Computed values

DFT (r2SCAN) gives a freestanding [100]-oriented nanowire, 1.5 nm in diameter, of Al3Os2 (space group I4/mmm, tetragonal) (Al24Os16 per period, 40 atoms in total) (remark: magnetic here, unlike the bulk, perhaps spuriously; functionals differ widely on its moments; its moments gain little, and may vanish with more k-points) a largest atomic magnetic moment of 0.29 μB, a lowest atomic magnetic moment (negative if opposed to the largest) of -0.26 μB and a net sum of the atomic magnetic moments (per 40-atom cell) of 0.14 μB.